First-principles data

Formula  Symmetry  Case  Method  Strain energy [meV/atom]  Mean biaxial stress (tension positive) [GPa]
MgS (magnesium monosulfide)  No. 186  biaxially strained by -1% in the (0001) plane  PBE+D3(BJ)  1.499  -1.053